CH₂C(CH)OH adsorbate on Pt(111)
functional: rev-vdW-DF2
net atoms-in-molecules (AIM) charge of the adsorbate: 0.02 e
adsorbate-induced work function change, one adsorbate per 1.29 nm²: -0.47 eV
highest unscaled harmonic adsorbate frequency ω_max: 3547 1/cm

aqueous conversion of [VOF2(OH)(H2O)2] (distorted octahedral, singlet) to [VOF2(OH)(H2O)] (square pyramidal, singlet), balanced by liquid water
functional: PBE0-D3(BJ)/SMD//B3LYP-D4 with no outer waters
remark: not checked against measurements
standard-state Gibbs free energy change (25 °C): -4.2 kJ/mol

rutile-phase TiO₂, (110) film clamped to the lattice of MoO2, space group Imma, the ideal rutile cell's axes a ≤ b, single domain at 0 K and fixed strain
functional: PBEsol
remark: the same calculation in r2SCAN+rVV10 missed its lab check; undoped rutile TiO2 comes out much too soft
secant permittivity along the film normal between ±1 MV/cm: 80.7
out-of-plane induced polarization at 1 MV/cm: 7.06 μC/cm2
energy-storage density W at 1 MV/cm normal to the film: 3.46 J/cm³

Cu(110) with one Cu atom 1.2 Å below the surface replaced by P, P relaxes off the site
functional: r²SCAN+rVV10 on rescaled rev-vdW-DF2 geometries
remark: the same calculation in rev-vdW-DF2 missed its lab check on pure metals
formation energy of substitutional P at the Cu site relative to PH₃(g) − 3/2 H₂(g) and Cu(s): -0.60 eV
energy of segregation from the corresponding site 3.7 Å deep to this site (negative if favorable): -0.60 eV

first transition state of Ge-O bond breaking in the aqueous etching of GeO₂ by H₃PO₄ (modeled with the GeCl₃-OGeH₃ cluster), 3 further explicit waters, etchant at 1 mol/L, associative path; at this point: Ge-O forms
functional: ωB97M-V/SMD//B3LYP-D4
Ge–O(leaving group) Wiberg bond index: 0.79
IAO charge on the central Ge atom: 1.24 e
leaving-oxygen IAO charge: -0.89 e
Wiberg bond index (WBI) for the incipient Ge–O bond: 0.16

tmeda adsorbed on Si-terminated CoSi2(111), tmeda: tetramethylethylenediamine
functional: optB88-vdW//rev-vdW-DF2
remark: the same calculation in rev-vdW-DF2 missed its lab check on binding energies
free energy of adsorption with harmonic vibrational contributions at 200 °C and 10 Pa: -0.14 eV
free energy of adsorption with harmonic vibrational contributions at 300 °C and 10 Pa: 0.16 eV
free energy of adsorption with harmonic vibrational contributions at 400 °C and 10 Pa: 0.46 eV

alpha-Al2O3 (space group R-3c), Sb on Al's site, in its lowest form at each charge
functional: DD-r²SCAN
remark: the supercell may bias an open shell's anisotropy; not checked against measurements
lowest diagonal component of the elastic dipole tensor in its principal axes, for charge state -1 and a Fermi level at the valence band edge (positive if it swells the crystal): 17.4 eV
elastic dipole tensor, middle principal component, q = -1, EF at VBM, positive if the defect expands the lattice: 38.7 eV
largest principal elastic dipole component, q = -1, Fermi level referenced to and set at the VBM (positive sign for lattice dilation): 38.7 eV

Ti₅Si₃ (space group P6₃/mcm), Siᵢ
functional: r²SCAN + transition-state theory with r²SCAN vibrations
remark: this method missed its lab check on diffusion in compounds; a lower path may exist; uses lower magnetic states in which it wasn't relaxed
log10 of the basal-plane defect diffusion coefficient in cm²/s at 300 °C: -39.0

bond cleavage in TaNF₄* yielding TaNF₃* + F* on ε-TaN(10-11) terminated by N atoms
functional: rev-vdW-DF2
stretched Ta-F bond length in the TS geometry (bond breaking): 3.02 Å
modulus of the imaginary harmonic frequency of the transition structure on a rigid slab: 97 1/cm
net adsorbate charge at the transition state from Bader analysis: -1.46 e
zero-point energy correction to the forward activation energy: -0.01 eV

diamond cubic Si (space group Fd-3m), interstitial Li next to interstitial O, charge +1, atom: Li with 1 O at 1.87 Å and 7 Si at 2.49 to 2.84 Å, part of the defect
functional: HSE06 ΔSCF on r²SCAN geometries
remark: such values missed their lab check, which had only other elements; one k-point can split like atoms by about 0.3 eV
ΔEB(Li 1s) relative to Li_i (q = +1): 0.04 eV

wurtzite GaN with Lu on 8.33% of the cation sites, (0001) film at +1% biaxial strain, one quasi-random Ga44Lu4N48 cell, lowest unconstrained path found for polarization reversal in 48 formula units
functional: r²SCAN+rVV10
remark: not checked against measurements
energy barrier for polarization reversal: 102.2 meV per formula unit

aqueous cleavage of the Si-N bond of Si(OH)2-NH in the ring Si(OH)2NH(SiH2NH)3 (a cluster model of silicon nitride) by HF with H3O⁺, 3 further explicit waters, etchant at 1 mol/L, its parts already together, associative path
functional: ωB97M-V/SMD//B3LYP-D4
remark: this method missed its lab check
electronic complexation energy (reactant complex minus separated reactants): -65.2 kJ/mol
electronic energy of TS1 (Si–F bond formation and H transfer) relative to the separated reactants: -53.6 kJ/mol
electronic energy of the intermediate (IM, adduct) relative to the separated-reactant asymptote: -109.1 kJ/mol
electronic energy of the second saddle point (Si-N breaking) relative to the separated-reactant asymptote: -82.9 kJ/mol
E_elec(PC) rel. to isolated reactants: -140.7 kJ/mol

4H-SiC, Be_C, 4H polytype, quasi-cubic (k) C site, charge +4, Be relaxed off the site, like an interstitial beside a vacancy, no free-carrier scattering, 1e20 defects/cm³
functional: r²SCAN + T-matrix and Boltzmann transport
remark: this method missed its lab check on dopants that give free carriers; the defect's scattering is probably a little low
avg. phonon-defect scattering rate (ΔIFC only, f = 2 THz): 0.28 ns⁻¹
avg. phonon-defect scattering rate (ΔIFC only, f = 3 THz): 2.0 ns⁻¹
avg. phonon-defect scattering rate (ΔIFC only, f = 4 THz): 19 ns⁻¹
avg. phonon-defect scattering rate (ΔIFC only, f = 6 THz): 200 ns⁻¹
avg. phonon-defect scattering rate (ΔIFC only, f = 8 THz): 130 ns⁻¹
avg. phonon-defect scattering rate (ΔIFC only, f = 12 THz): 180 ns⁻¹

HfO₂, lattice O atom given an initial recoil energy, monoclinic baddeleyite structure, axes a < b < c, β = 99°, bonded to 3 Hf, 192-atom cell at 0 K, kicked along [-1 -0.35 0.36], 68° from pointing at a bonded neighbour, on a line that passes 0.8 Å from the Hf atom 3.5 Å ahead
functional: r²SCAN molecular dynamics
maximum kinetic energy of any atom other than the PKA at a recoil energy of 11.9 eV: 0.7 eV
maximum kinetic energy of any atom other than the PKA at a recoil energy of 14.3 eV: 1.1 eV
maximum kinetic energy of any atom other than the PKA at a recoil energy of 17.2 eV: 1.5 eV
maximum kinetic energy of any atom other than the PKA at a recoil energy of 20.6 eV: 2.0 eV
maximum kinetic energy of any atom other than the PKA at a recoil energy of 24.8 eV: 2.4 eV
maximum kinetic energy of any atom other than the PKA at a recoil energy of 29.7 eV: 3.4 eV

wurtzite-structure AlN with 8.33% of its cation sites occupied by Lu, (0001) film at +1% biaxial strain, one quasi-random Al44Lu4N48 cell
functional: r²SCAN+rVV10
remark: the same calculation in HSE06 missed its lab check
calculated band gap Eg (counting any defect levels): 4.32 eV

non-crystalline InGaZnO₄ formed by cooling at 3 kelvin per picosecond, O atom (bonded to 1 Ga and 3 Zn; 3.44 Å from the defect) at an O vacancy (charge 0; the missing O was bonded to 2 In and 1 Zn; nearest metals In at 1.8 Å, In at 1.9 Å, Zn at 2.0 Å, Ga at 3.0 Å and Zn at 3.4 Å)
functional: r2SCAN
remark: such values missed their lab check; a learned potential made the glass
¹⁷O quadrupolar coupling constant C_Q: 3.75 MHz
quadrupolar asymmetry: 0.24

α-cristobalite SiO₂(101) with 4.9 single Si-OH groups per nm², reaction O-Hf(MeCp)2(OMe)* + H2O → O-Hf(MeCp)(OH)(OMe)* + MeCpH (co-reactant's ligand exchange; following O-H* + Hf(MeCp)2Me(OMe) → O-Hf(MeCp)2(OMe)* + CH4; the grafted Hf is bonded to one O of the surface), 1.63 nm² cell
functional: transition-state theory on RPBE//r²SCAN+rVV10
remark: r2SCAN+rVV10 missed its lab check on barriers; a higher saddle may lie on the way
log10 of the reaction rate per free site in s⁻¹ from the gas at 1 Torr and 100 °C: -6.4
log10 of the reaction rate per free site in s⁻¹ from the gas at 1 Torr and 200 °C: -4.6
log10 of the reaction rate per free site in s⁻¹ from the gas at 1 Torr and 300 °C: -3.4
log10 of the reaction rate per free site in s⁻¹ from the gas at 1 Torr and 400 °C: -2.5
log10 k (s⁻¹) for barrier crossing from the adsorbed state, 100 °C: 0.6
log10 k (s⁻¹) for barrier crossing from the adsorbed state, 200 °C: 3.2

the aqueous reaction NH3 + SiF(NH2)2(NHSiH3) → SiH3(NH2) + SiF(NH2)3, undissociated molecules at 1 mol/L in pure water, no explicit solvent
functional: ωB97M-V/SMD//B3LYP-D4
remark: checked against only a few measurements
change in Gibbs energy on reaction at 25 °C: 7.8 kJ/mol
electronic energy change of the reaction: 16.9 kJ/mol

Te-doped 3C-SiC (F-43m) with 3.12% of the C sites substituted (1.5×10²¹ cm⁻³), periodic array of neutral dopants, at the undoped r2SCAN lattice, no spin-orbit coupling
functional: TASK on r²SCAN geometries
remark: not checked against measurements
εF − εc for the undoped host with a jellium background at matched electron concentration: 1.041 eV

α-Ge, Mg_Ge, charge -2, no free-carrier scattering, 1e20 defects/cm³
functional: r²SCAN + T-matrix and Boltzmann transport
remark: this method missed its lab check on dopants that give free carriers
avg. phonon-defect scattering rate (ΔIFC only, f = 0.5 THz): 0.086 ns⁻¹
avg. phonon-defect scattering rate (ΔIFC only, f = 1 THz): 1.8 ns⁻¹
avg. phonon-defect scattering rate (ΔIFC only, f = 1.5 THz): 23 ns⁻¹
avg. phonon-defect scattering rate (ΔIFC only, f = 2 THz): 160 ns⁻¹
avg. phonon-defect scattering rate (ΔIFC only, f = 3 THz): 64 ns⁻¹
avg. phonon-defect scattering rate (ΔIFC only, f = 4 THz): 9.5 ns⁻¹

wurtzite-structure GaN with 16.7% of its cation sites occupied by Y, stress-free, one quasi-random Ga40Y8N48 cell, single domain
functional: r²SCAN+rVV10
remark: not checked against measurements
stiffness coefficient C11: 288 GPa
stiffness coefficient C12: 135 GPa
stiffness coefficient C13: 115 GPa
stiffness coefficient C33: 283 GPa
stiffness coefficient C44: 76 GPa

the gas-phase dissociative electron attachment e⁻ + SnCl2(NCMe) → SnCl(NCMe) + Cl⁻, NCMe: acetonitrile
functional: CCSD(T)//ωB97X-D3(BJ)
remark: not checked against measurements
0 K thermochemical threshold energy: 0.53 eV

near-interface regular Si–O bond, a-ZrO₂ on a-SiO₂, 1.4 Å into the amorphous SiO2 from interface 1, total charge 0, reaction: Si-O + H2 → Si-H + H-O
functional: r2SCAN
remark: one path at one site in one model; the products have a lower arrangement; not checked against measurements
reverse activation energy: 1.01 eV
energy difference between final and initial states, E_f − Ei: 2.97 eV

a-InZnO (In:Zn = 1:2), O atom (bonded to 2 In and 2 Zn; 3.91 Å from the defect) at an O vacancy (charge 0; the missing O was bonded to 1 In and 3 Zn; nearest metals In at 1.3 Å, Zn at 1.7 Å, Zn at 2.4 Å, Zn at 2.6 Å and Zn at 3.5 Å)
functional: r2SCAN
remark: not checked against measurements; a learned potential made the glass; with the core hole its sign may differ
initial-state oxygen 1s core-electron binding energy minus its mean value in the film without defects: -0.30 eV
initial-state chemical shift of the O 1s XPS binding energy from the same atom's defect-free value: -0.01 eV

Mo₅Si₃ (space group I4/mcm), 0.2 at.% excess Mo
functional: r²SCAN + transition-state theory with r²SCAN vibrations
remark: this method missed its lab check on diffusion in compounds; a lower path may exist
Ea(Df.u., ∥ c, 300 °C) for net transport of whole formula units, non-tracer: 3.66 eV
log10[Df.u. (cm² s⁻¹)] for net mass transport, not tracer diffusion, at 100 °C, ∥ c: -49.4
log10[Df.u. (cm² s⁻¹)] for net mass transport, not tracer diffusion, at 300 °C, ∥ c: -32.1
log10[Df.u. (cm² s⁻¹)] for net mass transport, not tracer diffusion, at 400 °C, ∥ c: -27.3
D0,c(formula unit), net transport, not tracer: 1 cm²/s
ΔV* of the net-transport diffusivity of whole formula units (not tracer), along c: 0.60 atomic volumes

splitting of cyclo[CH₂CH₂CHCHCH] into cyclopentadiene and atomic hydrogen on ruthenium (0001) (all species adsorbed)
functional: RPBE//rev-vdW-DF2
activation energy (Ea) relative to the adsorbed reactant state: 0.40 eV

MgO (space group Fm-3m), Crᵢ
functional: DD-RSH-CAM
remark: a lower state may be missing; less sure for a partly filled d or f shell; the host's gap may be too wide; this method missed its lab check
trap level Et − Ev (+/2+): 5.63 eV
trap depth Ec − Et (+/2+): 2.89 eV
trap level Et − Ev (0/+): 7.38 eV
trap depth Ec − Et (0/+): 1.15 eV

Σ5 (310)[001] symmetric tilt coincidence-site-lattice boundary in CsCl-type NiAl with Sn occupying the Al site, one solute atom per 0.78 nm²
functional: RPBE
remark: not checked against measurements
Rice-Wang ΔW_sep per solute, no solute migration to a better surface site after cleavage (< 0 embrittling): -0.46 eV

one Mo atom on free-standing intact monolayer h-BN under 4% biaxial tension, at the transition state for passing through
functional: r²SCAN+rVV10
energy cost of deforming the sheet: 10.99 eV

rhombohedral Bi₂Te₃, Alᵢ
functional: DD-RSH-CAM
remark: a lower state may be missing; spin-orbit coupling matters here, and is left out; this method missed its lab check
trap level Et − Ev (+/3+): 0.42 eV
trap depth Ec − Et (+/3+): 0.27 eV

Re₃Ge₇ (space group Cmcm), r2SCAN structure, axes a < b < c
functional: HSE06 + Boltzmann transport with a constant mean free path
remark: not checked against measurements
relative resistivity change in a transverse magnetic field (orbital effect, averaged over three axes, B times mean free path of 100 T nm): 1.0 %
relative resistivity change in a transverse magnetic field (orbital effect, averaged over three axes, B times mean free path of 1000 T nm): 72 %
three-axis-averaged longitudinal orbital magnetoresistance at Bλ = 100 T·nm: 0.10 %
three-axis-averaged longitudinal orbital magnetoresistance at Bλ = 1000 T·nm: 2.6 %

reaction Al(iPr-amd)(C2H5)2* → Al(C2H5)2* + iPr-amd* on Al-terminated θ-CuAl2(001), iPr-amd: N,N'-diisopropylacetamidinate
functional: rev-vdW-DF2
remark: the saddle has no imaginary mode on a rigid slab; DFT didn't follow the whole path
stretched Al-N bond length in the TS geometry (bond breaking): 2.03 Å
net adsorbate charge at the transition state from Bader analysis: -1.81 e
zero-point energy correction to the forward activation energy: 0.00 eV